Computed values

At the PBE+U level, LaNi2BO6 (R32) shows a mean density of states in a window of roughly ±0.2 eV centred on EF of 0.271 states/eV per atom, a spin polarization near EF of 92.50 % and a largest atomic spin magnetic moment of 1.679 μB.
At the DFT-PBE level, Al2AsSb (R3m) shows a formation energy of -0.29 eV per atom.
At the DFT-PBE level, Na2TaNbO6 (R3) shows a mean atomic volume of 12.3 A^3/atom.
At the GFN1-xTB (tight binding) level, BN (Fmm2) (+2.4% uniaxial strain along [100], other dimensions held) shows a CBM effective mass of 0.98 m₀.
At the DFT-PBEsol level, HfSi3C4 (P3m1) (on the lattice of TiSi3C4) shows a nearest-neighbor distance averaged over all atoms of 1.881 angstrom and an average distance from the Hf site to its 4 nearest neighbors of 2.060 angstrom.
At the rSCAN level, LiCaHSiO4 (P21) shows a CBM effective mass of 0.50 m₀.
According to DFT-PBEsol, a nanosheet of CoCl2 (-0.75% uniaxial strain along a shortest lattice vector) has a magnetic moment of 1.00 Bohr magnetons per atom.
At the DFT-PBEsol level, BiSb (P2/m) shows a mean atomic volume of 32.3 A^3/atom.
At the MACE-MPA-0 (machine-learned potential) level, Mg5S3Se2 (R3m) shows a Hill shear modulus of 18.50 GPa, a Young's modulus E in the Hill approximation of 49.60 GPa, an elastic tensor component C11 of 78.44 GPa, an elastic tensor component C12 of 42.91 GPa, an elastic tensor component C13 of 34.80 GPa and an elastic tensor component C33 of 84.54 GPa.
According to AM05, Mg2CdZnO4 (Pm) has a CBM effective mass of 0.22 m₀.
According to DFT-PBEsol, Sr2ZrTiO6 (P4mm) has a formation energy of -3.30 eV per atom.
At the PET-OMAD-S (machine-learned potential) level, InGaS3 (C2/m) shows a mean atomic volume of 21.4 A^3/atom.
At the DFT-PBE level, Ti2HF (P-4m2) shows a lattice constant a of 2.938 angstrom, a unit-cell parameter c of 5.328 angstrom, a mass density of 4.178 g/cm^3 and a nearest-neighbor distance averaged over all atoms of 1.908 angstrom.
According to DFT-PBE, BaCaHf2O6 (Pmm2) has a formation energy of -3.35 eV per atom.
According to DFT-PBE, TaNbTe5 (Pm) has a lattice constant a of 5.541 angstrom, a lattice constant b of 5.575 angstrom, a unit-cell parameter c of 8.599 angstrom, a mass density of 5.983 g/cm^3, a nearest-neighbor distance averaged over all atoms of 2.716 angstrom and a conventional unit-cell parameter β of 107.7 deg.
According to LDA (VWN), WCo (Pm-3m) (on the lattice of TaCo) has a magnetic moment of 0.00 Bohr magnetons per atom.
According to PET-OMat-S (machine-learned potential), Pt4SiGe3 (R3) has a mean atomic volume of 16.4 A^3/atom.
At the PBE+D3(BJ) level, W4SSe7 (P3m1) (-1% uniaxial strain along [11-20]) (remark: doubtful) shows a CBM effective mass of 0.49 m₀.
At the DFT-PBEsol level, Mn3PtNi2Sb3 (P3m1) shows a lattice constant a of 4.182 angstrom, a unit-cell parameter c of 10.33 angstrom, a mass density of 8.944 g/cm^3, a nearest-neighbor distance averaged over all atoms of 2.523 angstrom, a shortest center-to-vertex distance in the Mn coordination polyhedron of 2.496 angstrom and a distance from manganese to the furthest atom in its first coordination sphere of 2.930 angstrom.
At the DFT-PBE level, SnPSe3 (P21/c) (-3% uniaxial strain along [100]) (remark: doubtful) shows a hole effective mass mh* harmonically averaged over directions of 0.864 m₀.
According to DFT (LDA), CoPt7Ni6 (C2/m) (+1% uniaxial strain along [001]) has a mean density of states in a window of roughly ±0.4 eV centred on EF of 1.515 states/eV per atom, a spin polarization near EF of -25.57 %, a largest atomic spin magnetic moment of 1.769 μB, a strain energy per atom of 0.869 meV atom⁻¹ and a longitudinal stress in uniaxial tension (+) or compression (−) of 2.233 GPa.
According to DFT-PBE, Au2CuSn3 (Cmc21) has a mean density of states in a window of roughly ±0.4 eV centred on EF of 0.372 states/eV per atom.
At the DFT (LDA) level, HfZrNbN3 (I4mm) (-2% biaxial strain in the (110) plane) (remark: doubtful: the average over energy may be far from the value at the Fermi level itself, and can even change the other way) shows a mean density of states in a window of roughly ±0.2 eV centred on EF of 0.330 states/eV per atom.
According to DFT-r2SCAN, fluorite ThO2 (+5.4% shear strain between [001] and [110]) has a strain energy per atom of 10.12 meV atom⁻¹ and a shear stress component of 4.092 GPa.
At the DFT-PBEsol level, RbLiTa2O6 (R32) (at 20 GPa) shows a hole effective mass mh* harmonically averaged over directions of 1.431 m₀.
According to PBEsol+D3(BJ)-ATM, GeSiC2 (P-6m2) (-0.5% uniaxial strain along [0001]) has a wavenumber of the lowest-lying optical phonon at the Brillouin zone centre (negative if imaginary) of 52.68 cm^-1, a mean high-frequency relative permittivity of 10.02 and a long-wavelength index of refraction (isotropic average) of 3.166.
According to MACE-MPA-0 (machine-learned potential), Cr3MnSi4 (R3) (-0.8% biaxial strain in the (0001) plane) has a mean atomic volume of 12.3 A^3/atom.
At the DFT-PBE level, a nanosheet of MoWS3Se (remark: doubtful) shows an ionisation energy of 5.84 eV.
At the DFT-PBEsol level, Mg3Zn5O8 (P3m1) shows a calculated E_gap of 1.25 eV.
According to DFT-PBE, RuPtGeSi (P21) (-0.75% biaxial strain in the (010) plane) has a lattice constant a of 4.829 angstrom, a lattice constant b of 4.876 angstrom, a unit-cell parameter c of 4.855 angstrom, a mass density of 11.53 g/cm^3, a nearest-neighbor distance averaged over all atoms of 2.524 angstrom and a shortest center-to-vertex distance in the Pt coordination polyhedron of 2.507 angstrom.
According to SevenNet-l3i5 (machine-learned potential), HfZrN2 (C2/m) (R-3m order) has a mean atomic volume of 12.0 A^3/atom.
At the PBE+D3(BJ) level, a nanosheet of WMo3SeTe7 shows a lattice constant a of 3.437 angstrom, a lattice constant b of 6.233 angstrom, a nearest-neighbor distance averaged over all atoms of 2.710 angstrom and a thickness d from the bottommost to the topmost atom of 10.65 angstrom.